First-principles data

Formula	Space group	Theory	Remark	Formation energy from the elements [eV/atom]
Mg3HgO4	No. 8	DFT (LDA)	-	-2.4
HfTi3Nb2N6	P3m1	DFT (PBEsol)	-	-1.6
Ca2TiMnO6	No. 123	DFT (PBEsol)	-	-2.8
ScSbTe3	No. 12	PET-OMAD-S (machine-learned potential)	doubtful: it includes the strain energy of another functional's geometry	-0.6
ThCo2Ge2	No. 129	DFT (PBEsol)	-	-0.7
Na2IrO3	C2/m	optB86b-vdW	doubtful: it includes the strain energy of another functional's geometry	-1.4
PtReTe4	No. 10	optB88-vdW	-	0.1
SrZnAl2As	No. 156	AM05	-	-0.2